Task: estimate the v2-sregTM result for a (110) film of TiPt (about 8 Å thick, with Au for the outermost Pt).
Answer: mean density of states in a window of roughly ±0.2 eV centred on E_F 1.083 states/eV per atom

Task: estimate the HSE06 result for the (110) face of AlCoIrTi (P4mm) (10.6 Å slab).
Answer: mean density of states in a window of roughly ±0.2 eV centred on E_F 0.285 states/eV per atom

Q: What does r²SCAN+SOC give for the (001) face of WSc (P4/nmm) (22.5 Å slab)?
A: The mean density of states in a window of roughly ±0.2 eV centred on E_F is 0.749 states/eV per atom.

Q: What does HSE06 give for Cu4Ca3Sr (P3m1)?
A: The mean density of states in a window of roughly ±0.2 eV centred on E_F is 0.485 states/eV per atom.

Task: estimate the r²SCAN+D3(BJ)-ATM result for the (010) face of Sn3InIr2Ca2 (Cm) (10.8 Å slab).
Answer: mean density of states in a window of roughly ±0.2 eV centred on E_F 0.549 states/eV per atom

Q: What does HSE06 give for a (110) thin film of Zn2CaSr3 (~8 Å thick, outermost Ca replaced by Ba)?
A: The mean density of states in a window of roughly ±0.2 eV centred on E_F is 0.866 states/eV per atom.

Q: What does HSE06 give for a (10-10) film of AuBi (about 12 Å thick, with Sn for the outermost Bi)?
A: The mean density of states in a window of roughly ±0.2 eV centred on E_F is 0.291 states/eV per atom.

Task: estimate the HSE06 result for CuRh4Zr5 (P4/mmm).
Answer: mean density of states in a window of roughly ±0.2 eV centred on E_F 0.621 states/eV per atom

Task: estimate the WC result for the (010) face of SnPd2BaSb (P21/m) (9.3 Å slab) (remark: doubtful).
Answer: mean density of states in a window of roughly ±0.2 eV centred on E_F 0.686 states/eV per atom

Task: estimate the PBEsol result for the (001) face of ZrZn2Ge2 (Cmcm) (7.6 Å slab).
Answer: mean density of states in a window of roughly ±0.2 eV centred on E_F 0.436 states/eV per atom

Task: estimate the HSE06 result for the (001) face of SnIrY (Pnma) (15.9 Å slab).
Answer: mean density of states in a window of roughly ±0.2 eV centred on E_F 0.459 states/eV per atom

Q: What does PBEsol give for the (11-20) face of CuCoRhIr (P3m1) (4.0 Å slab)?
A: The mean density of states in a window of roughly ±0.2 eV centred on E_F is 1.323 states/eV per atom, the spin polarization around the Fermi energy is -12.24 % and the maximum atom-resolved spin moment is 1.868 μ_B.

Task: estimate the PBEsol result for the (001) face of WMg3N3 (Cmcm) (6.6 Å slab).
Answer: mean density of states in a window of roughly ±0.2 eV centred on E_F 0.260 states/eV per atom

Q: What does HSE06 give for the (110) face of Zn4IrY5 (P4/mmm) (7.4 Å slab)?
A: The mean density of states in a window of roughly ±0.2 eV centred on E_F is 0.650 states/eV per atom.

Q: What does SOGGA give for the (11-20) surface of MoRhCo2 (P3m1) (6.6 Å film)?
A: The mean density of states in a window of roughly ±0.2 eV centred on E_F is 1.299 states/eV per atom, the spin polarization around the Fermi energy is -36.88 % and the maximum atom-resolved spin moment is 1.933 μ_B.

Task: estimate the HSE06 result for the (100) face of Ta3Ge2 (P4/mbm) (10.2 Å slab).
Answer: mean density of states in a window of roughly ±0.2 eV centred on E_F 0.358 states/eV per atom

Q: What does PBEsol give for the (100) face of WFr2OCl5 (I4mm) (3.6 Å slab)?
A: The mean density of states in a window of roughly ±0.2 eV centred on E_F is 0.534 states/eV per atom.

Q: What does r2SCAN give for Pt4Mo (I4/m)?
A: The mean density of states in a window of roughly ±0.2 eV centred on E_F is 0.874 states/eV per atom.

Task: estimate the r²SCAN-L result for La4Br5Cl (C2/m).
Answer: mean density of states in a window of roughly ±0.2 eV centred on E_F 0.449 states/eV per atom

Task: estimate the r²SCAN+rVV10 result for the (110) face of Al2NiNb (P4/mmm) (4.0 Å slab) (remark: doubtful).
Answer: mean density of states in a window of roughly ±0.2 eV centred on E_F 0.426 states/eV per atom

Task: estimate the MS1 result for the (001) face of Ir2La5 (C2/c) (10.9 Å slab).
Answer: mean density of states in a window of roughly ±0.2 eV centred on E_F 1.095 states/eV per atom

Q: What does r²SCAN+D3(BJ) give for the (11-20) surface of Hf2ZnC (R-3m) (8.1 Å film)?
A: The mean density of states in a window of roughly ±0.2 eV centred on E_F is 0.671 states/eV per atom.

Q: What does r²SCAN+D3(BJ) give for AgAu2 (Cmcm)?
A: The mean density of states in a window of roughly ±0.2 eV centred on E_F is 0.270 states/eV per atom.

Q: What does r²SCAN+rVV10 give for the (110) face of K3Sb2 (C2/c) (12.9 Å slab)?
A: The mean density of states in a window of roughly ±0.2 eV centred on E_F is 0.697 states/eV per atom.

Task: estimate the r2SCAN result for Zr2HfCN2 (I4/mmm).
Answer: mean density of states in a window of roughly ±0.2 eV centred on E_F 0.252 states/eV per atom

Task: estimate the HSE06 result for the (11-20) surface of Sc3HfSn2C2 (P3m1) (6.7 Å film).
Answer: mean density of states in a window of roughly ±0.2 eV centred on E_F 0.354 states/eV per atom

Q: What does HSE06 give for Cs2Po5 (C2/m)?
A: The mean density of states in a window of roughly ±0.2 eV centred on E_F is 0.035 states/eV per atom.

Q: What does r2SCAN give for the (100) face of FeNi (P4/nmm) (7.3 Å slab)?
A: The mean density of states in a window of roughly ±0.2 eV centred on E_F is 0.876 states/eV per atom, the spin polarization around the Fermi energy is -63.03 % and the maximum atom-resolved spin moment is 3.052 μ_B.

Task: estimate the MS0 result for the (001) face of Sn2Mg (C2/m) (8.6 Å slab).
Answer: mean density of states in a window of roughly ±0.2 eV centred on E_F 0.272 states/eV per atom

Task: estimate the HISS result for the (10-10) face of Zn3Au2PdZr3 (P-62m) (12.9 Å slab).
Answer: mean density of states in a window of roughly ±0.2 eV centred on E_F 0.613 states/eV per atom

Q: What does r²SCAN-L give for the (010) face of InPt5 (Cmmm) (6.0 Å slab) (remark: doubtful)?
A: The mean density of states in a window of roughly ±0.2 eV centred on E_F is 0.888 states/eV per atom.

Q: What does r²SCAN+SOC give for the (11-20) face of Ti2NbSiC4 (P3m1) (4.9 Å slab)?
A: The mean density of states in a window of roughly ±0.2 eV centred on E_F is 0.214 states/eV per atom.